Computed values

baddeleyite-type HfO$_2$, complex formed by zirconium replacing hafnium and nitrogen replacing oxygen, charge -1, on the O site with 4 Hf at 2.14 to 2.25 Å, atom: N with 3 Hf at 2.10 to 2.16 Å, 1 Zr at 2.17 Å and 4 O at 2.58 to 2.70 Å, part of the defect by r2SCAN ΔSCF (remark: such values missed their lab check) → N 1s core-level shift with respect to N_O in the -1 charge state 0.01 eV, initial-state term of ΔE$_B$(N 1s) (reference: N on the O site, defect charge -1) 0.04 eV, core-hole screening contribution to the N 1s binding-energy shift with respect to substitutional N_O with charge -1 -0.03 eV